{"formula": "YCuAs", "sg": "P63/mmc", "xc": "GGA-PBEsol", "heat of formation [eV/atom]": -0.93}
{"formula": "Mg2PtRhCu4", "sg": "I4/mmm", "xc": "r²SCAN+SOC", "heat of formation [eV/atom]": -0.28}
{"formula": "ordered Cd0.5Hg0.5S", "sg": "I-42d", "xc": "HSE", "heat of formation [eV/atom]": -0.52}
{"formula": "NbNiSi", "sg": "P63mc", "xc": "DFT-LDA", "heat of formation [eV/atom]": -0.63}
{"formula": "K2CuGaF6", "sg": "C2/m", "xc": "r²SCAN+D4", "heat of formation [eV/atom]": -2.59}
{"formula": "SnGe9", "sg": "Cm", "xc": "r²SCAN+rVV10", "heat of formation [eV/atom]": 0.02}
{"formula": "La2O2Sr2Te3", "sg": "C2/m", "xc": "SevenNet-l3i5 (machine-learned potential)", "heat of formation [eV/atom]": -2.28}
{"formula": "Pt2ScY", "sg": "P4/mmm", "xc": "RPA@r²SCAN", "heat of formation [eV/atom]": -1.22}
{"formula": "C2Ti2V", "sg": "R-3m", "xc": "r²SCAN", "heat of formation [eV/atom]": -0.77}
{"formula": "Fe2Ni", "sg": "Cmmm", "xc": "GGA-PBEsol", "heat of formation [eV/atom]": 0.03}
{"formula": "Au2SbSn", "sg": "R-3m", "xc": "r²SCAN", "heat of formation [eV/atom]": -0.06}
{"formula": "AuCs3SSe", "sg": "R3c", "xc": "DFT-LDA", "remark": "doubtful: it includes the strain energy of another functional's geometry", "heat of formation [eV/atom]": -0.99}